First-principles data

* InKO2 (No. 166), gap: HSE06, wavelength: 589, thickness: 500: r2SCAN with independent particles and HSE06's gap, where absorption reaches 1 per μm (remark: by direct transitions alone, 0.39 eV above the indirect gap) E(α = 1 μm⁻¹) 4.12 eV
* Ni2Si3 (10-10) (No. 194), non-spin-polarized: r²SCAN E_surf 1.6 J m⁻²
* Bi2ZrO5 (Pnma): r²SCAN calculated band gap Eg 1.9 eV
* BaSrO2 (R-3m): r²SCAN (remark: no self-trapped carrier was found) electron self-trapping energy 0.00 eV, energy gain from electron self-localization on a metal or metalloid atom 0.00 eV